Simulation summary

## ScTaMo$_{4}$ in F$\bar{4}$3m, point defect Ti$_{\mathrm{Ta}}$, 1-in-4 replacement
DFT-PBE results
ΔE$_{sub}$: 0.15 eV

## SiS2 in P21/c, B substituting for Si, 1 in 12
PBE+D3(BJ) results
ΔE$_{sub}$: 2.16 eV